Calculated properties

Within PBE, the (11-20) surface of Cs2PtC2 [P-3m1] (5.8 Å film) is found to have a theoretical band gap of 0.51 eV.
Within PBE+D3(BJ), a 2D sheet of S2Se2SnZr [Pm] (2 layers) is found to have a theoretical band gap of 0.00 eV.